At the r2SCAN meta-GGA level, TaVMn2 (Pmma) shows a permittivity at 633 nm (ε1) of 8.3 and a permittivity at 633 nm (ε2) of 26. At the r2SCAN meta-GGA level, HfMnGe (I4/mmm) shows a permittivity at 633 nm (ε1) of 4.3 and a permittivity at 633 nm (ε2) of 15. According to r2SCAN meta-GGA, Ca$_{2}$AgSi$_{2}$ (C2/m, no. 12) has a permittivity at 633 nm (ε1) of 7.2 and a permittivity at 633 nm (ε2) of 12. At the r2SCAN meta-GGA level, Ca$_{2}$GaGe$_{3}$ (Fmmm, no. 69) shows a permittivity at 633 nm (ε1) of -2.6 and a permittivity at 633 nm (ε2) of 14.